First-principles data

Ba3F12Sc2 (P4/mbm, #127), holes by HSE06 + SOC (remark: The holes are so heavy that they may hop rather than move in bands, which the calculation assumes) -> absolute Seebeck coefficient S(T = 900 K) at doping level N = 1e+18 cm⁻³ 849 μV/K, absolute Seebeck coefficient S(T = 900 K) at doping level N = 1e+19 cm⁻³ 651 μV/K, absolute Seebeck coefficient S(T = 900 K) at doping level N = 1e+20 cm⁻³ 453 μV/K, absolute Seebeck coefficient S(T = 900 K) at doping level N = 1e+21 cm⁻³ 258 μV/K